First-principles data

crystal  theory  transition-state C–H bond length for the bond being broken [Å]  absolute value of the transition-state imaginary frequency, frozen slab [cm-1]  net Bader charge of the adsorbate at the transition state [e]  ZPE correction to Ea,fwd [eV]
*CH3CH → *CH3C + *H over Ru(10-11)  rev-vdW-DF2  1.51  639  -0.39  -0.08